PBEsol predicts that monoclinic CuNbS3 (C2/m) (remark: doubtful: the gap is so narrow that the bands may be crossed or inverted) has a calculated direct gap Eg,dir of 0.287 eV. HSE06 predicts that monoclinic Ba2YInAg2S2Se4 (C2/m) (+1.5% uniaxial strain parallel to [100]) has a calculated direct gap Eg,dir of 1.402 eV, a hole conductivity effective mass (directional harmonic mean) of 0.474 m₀, an energy difference ΔE with respect to the unstrained lattice of 1.008 meV/atom and an axial stress under uniaxial loading (tensile positive) of 0.833 GPa. LDA predicts that rhombohedral Na2TaBiO6 (R3) has a calculated direct gap Eg,dir of 1.558 eV. HSE06 predicts that monoclinic ordered Al0.25In0.5Ga0.25P0.75Sb0.25 (Pm) ((001)-plane biaxial strain: +1.6%) has a calculated direct gap Eg,dir of 1.068 eV, an energy difference ΔE with respect to the unstrained lattice of 5.908 meV/atom and a direction-averaged in-plane stress σip (positive for tension) of 2.309 GPa. rVV10 predicts that monoclinic C26H16Se2 (P2/c) has a calculated direct gap Eg,dir of 2.269 eV. mBJ gives Nb2SbO7F (Cmmm) a calculated direct gap Eg,dir of 3.263 eV. M08-SO gives Na4UO5 (I4/m) a calculated direct gap Eg,dir of 8.270 eV. GW (G0W0@r2SCAN) predicts that rhombohedral Pb4SnS5 (R-3m) has a calculated direct gap Eg,dir of 0.435 eV. M08-HX gives monoclinic C7H8S (P21) ((010)-plane biaxial strain: +3.6%) a calculated direct gap Eg,dir of 6.778 eV. Experimentally, CdS (P63mc) has a band gap of 2.4 eV (bulk). mBEEF predicts that wurtzite CdS has a calculated direct gap Eg,dir of 1.892 eV. RS-DDH predicts that rhombohedral CsBrF2 (R-3m) has a calculated direct gap Eg,dir of 7.577 eV. rSCAN predicts that Sr2Ca2Sb2Se (I4/mmm) (on the lattice of Sr2Ca2Sb2S) has a calculated direct gap Eg,dir of 1.327 eV.